Simulation summary

Within r²SCAN, a Si substitutional on Al (Si_Al) in intermetallic SrNiAl₂ in Cmcm (site fraction 1/16) is found to have a substitution energy of -0.30 eV.
Within LDA, a Sb substitutional on Si (Sb_Si) in CsKSiH₆ in F4̄3m (site fraction 1/8) (remark: doubtful: it includes the strain energy of another functional's geometry) is found to have a substitution energy of 3.59 eV.
A Ni substitutional on Si (Ni_Si) in B20 ruthenium monosilicide (site fraction 1/16) was studied in r²SCAN+rVV10, where its substitution energy equals 2.25 eV.
Within BEEF-vdW, an Au substitutional on Cu (Au_Cu) (site 2 of 3) in intermetallic Ca₂MgCu₄Ga₃ in C222 (site fraction 1/12) is found to have a substitution energy of -0.47 eV.